Simulation summary

Q: What does DFT (r2SCAN) give for a Zn atom (bonded to 4 O; 3.53 Å from the defect) at interstitial H (charge -1; as H on metal; nearest metals Zn at 1.6 Å, Zn at 2.7 Å, Zn at 2.8 Å, Zn at 3.0 Å and Zn at 3.2 Å) in a-Ga-Zn-O (cation ratio Ga:Zn = 1:5) (remark: such values missed their lab check; a learned potential made the glass; usually not the lowest form at this charge; includes a lasting rearrangement of the glass)?
A: The quadrupole coupling C_Q of ⁶⁷Zn is 17.2 MHz and the field-gradient asymmetry η is 0.66.

Task: estimate the HSE06 on r2SCAN geometries result for a Zn atom (bonded to 4 O at 1.91 to 2.06 Å) in glassy InGaZnO4 (defect-free, quenched sample 1) (remark: such values missed their lab check; a learned potential made the glass).
Answer: quadrupole coupling C_Q of ⁶⁷Zn 23.5 MHz

Task: estimate the DFT (r2SCAN) result for a Zn atom (bonded to 4 O; to 5 O without the defect; 3.95 Å from the defect) at an O vacancy holding two H (charge 0; as two H on metals; the missing O was bonded to 2 Ga and 1 Zn; nearest metals Zn at 1.9 Å, Ga at 1.9 Å, Ga at 2.1 Å, Ga at 3.0 Å and Ga at 3.1 Å) in amorphous 1:1:4 indium-gallium-zinc oxide (remark: such values missed their lab check; a learned potential made the glass; includes a lasting rearrangement of the glass).
Answer: quadrupole coupling C_Q of ⁶⁷Zn -28.8 MHz and field-gradient asymmetry η 0.45

Q: What does DFT (r2SCAN) give for a Zn atom (bonded to 4 O; 3.47 Å from the defect) at an O vacancy holding two H (charge 0; as two H on metals; the missing O was bonded to 2 In and 2 Zn; nearest metals In at 2.2 Å, In at 2.2 Å, Zn at 2.6 Å, Zn at 3.1 Å and In at 3.7 Å) in amorphous 2:1:2 indium-gallium-zinc oxide (remark: such values missed their lab check; a learned potential made the glass)?
A: The quadrupole coupling C_Q of ⁶⁷Zn is -23.3 MHz and the field-gradient asymmetry η is 0.86.